AlN, Zn-Zn pair (Zn_Al–Zn_Al), charge 0, spin 1, about Cs symmetry, nucleus: Al with 4 N at 1.87 to 1.90 Å, 1.87 Å from the atom with the most spin, mean of 2 alike; PBEsol on HSE06 geometries (remark: not a gapped ground state in this method; sensitive to the k-mesh; the isotropic part lacks core polarization); isotropic hyperfine parameter a for ²⁷Al -9.87 MHz; ²⁷Al dipolar hyperfine coupling b (A_∥ = a_iso + 2b) 0.62 MHz
theta-Al₂O₃, Hf-vacancy pair (Hf_Al–V_O), charge 0, spin 1/2, on the Al site with 6 O at a mean 1.93 Å and the O site with 3 Al at a mean 1.79 Å, about Cs symmetry, nucleus: Al with 4 O at 1.74 to 1.80 Å, 5.07 Å from the atom with the most spin, mean of 2 alike; DD-PBE0 on HSE06 geometries (remark: the isotropic part lacks core polarization); isotropic hyperfine parameter a for ²⁷Al 13.0 MHz; ²⁷Al dipolar hyperfine coupling b (A_∥ = a_iso + 2b) 1.00 MHz